DFT results

compound  system  method  remark  result
an O vacancy near the interface of Al-doped HfO2/SiO2 on Si(001)  0.5 Å into the amorphous SiO2 from interface 2, the first interface of SiO2 with HfO2  HISS  one site in one model; a metastable level in HSE06; includes a wider rearrangement of the stack; the same calculation in HSE06 missed its lab check  trap energy ET − EV for the +2/+1 transition, referenced to the Si valence band 0.83 eV
Si vacancy–H complex near the Si4O5N2/Si(001) interface  z = 1.0 Å into Si, with z = 0 at interface 1  TASK  one site in one model; one charge is only metastable; the passivant doesn't stay bonded at the defect; the defect moves or rebonds away from this site; the same calculation in HSE06 missed its lab check  trap energy ET − EV for the +2/+1 transition, referenced to the Si valence band -2.16 eV
interstitial H in the SiO2/Si(111) interface region  5.2 Å deep in the amorphous SiO2 measured from interface #1, number of H bonds 1 for charge +1 e and 1 for charge -1 e  HISS  one site in one model; its rebonding leaves an atom further out short of a bond; the defect moves or rebonds away from this site; the same calculation in HSE06 missed its lab check  trap energy ET − EV for the +1/0 transition, referenced to the Si valence band 0.36 eV; trap energy ET − EV for the 0/-1 transition, referenced to the Si valence band 1.27 eV
near-interfacial V_Si center in a Si2N2O-on-Si(001) stack  Si side of interface 2, 3.5 Å in, site bound to 4 Si  TASK  one site in one model; one charge is only metastable; includes a wider rearrangement of the stack; its rebonding leaves an atom further out short of a bond; the same calculation in HSE06 missed its lab check  trap energy ET − EV for the +2/+1 transition, referenced to the Si valence band -0.61 eV
interstitial H in the Al2O3/Si(001) interface region  0.1 Å into the Si from interface 1, the upper (001) face of Si against Al2O3, bonded to 1 O at charge +1, bonded to 1 Si at charge -1  HSE06  one site in one model; this method missed its lab check  trap energy ET − EV for the +1/0 transition, referenced to the Si valence band 0.61 eV; thermodynamic transition level (+1/0), energy below the conduction band minimum of Si 0.51 eV; thermodynamic transition level ε(+1/0) relative to the valence band maximum of amorphous Al2O3 2.80 eV; trap level (+1/0) below EC of a-Al2O3 2.64 eV; trap energy ET − EV for the 0/-1 transition, referenced to the Si valence band 0.64 eV; thermodynamic transition level (0/-1), energy below the conduction band minimum of Si 0.49 eV
O vacancy near the interface of Hf0.5Zr0.5O2/SiO2 on the Si(001) substrate  1.1 Å into the amorphous Hf0.5Zr0.5O2 from interface 2, the first interface of SiO2 with Hf0.5Zr0.5O2, at a site bonded to 1 Hf + 2 Zr  HSE06  one site in one model; not converged with the cell's size; a lower structure may be missing; this method missed its lab check  trap energy ET − EV for the +2/0 transition, referenced to the Si valence band 0.94 eV; thermodynamic transition level (+2/0), energy below the conduction band minimum of Si 0.18 eV; thermodynamic transition level ε(+2/0) relative to the valence band maximum of amorphous SiO2 4.41 eV; trap level (+2/0) below EC of a-SiO2 3.06 eV; thermodynamic transition level ε(+2/0) relative to the valence band maximum of amorphous Hf0.5Zr0.5O2 4.06 eV; trap level (+2/0) below EC of a-Hf0.5Zr0.5O2 1.25 eV